In1 P1 (F-43m), (111) intrinsic stacking fault, 2% in-plane biaxial tension (strain)
functional: HSE06 on r²SCAN geometries
remark: not checked against measurements
fault energy per unit area: 22.9 mJ/m²

AlN (P63mc), inversion domain boundary of the type IDB* on (10-10), with 2×10²⁰ free electrons per cm³
functional: PBEsol on r²SCAN geometries
remark: not checked against measurements
fault energy per unit area: 251 mJ/m²

Ga1 Sb1 (F-43m), CTB on (111), rotation twin, p = 10×10²⁰ cm⁻³
functional: HSE06 on r²SCAN geometries
remark: not checked against measurements; the cell has little or no gap
fault energy per unit area: 19.1 mJ/m²

As1 Ga1 (P63mc), (11-20) prismatic stacking fault, one half-crystal displaced by 1/2[1-101] relative to the other
functional: DFT (r2SCAN)
remark: not checked against measurements
fault energy per unit area: 457 mJ/m²

the intrinsic stacking fault on (111) in a random diamond-cubic Si0.833Ge0.167 alloy, without segregation
functional: DFT (r2SCAN)
remark: this method missed its lab check
SFE: 56.4 mJ/m²

Cd1 Se1 (F-43m), extrinsic-type stacking fault on the (111) plane
functional: LDA on r²SCAN geometries
remark: not checked against measurements
fault energy per unit area: 6.0 mJ/m²

the I2 stacking fault on (0001) in a random wurtzite Al0.833In0.167N alloy, without segregation
functional: HSE06 on r²SCAN geometries
remark: the same calculation in r2SCAN missed its lab check
SFE: 157 mJ/m²

Cd1 S1 (P63mc), (11-20) prismatic stacking fault, one half-crystal displaced by 1/2[1-101] relative to the other
functional: HSE06 on r²SCAN geometries
remark: not checked against measurements
fault energy per unit area: 245 mJ/m²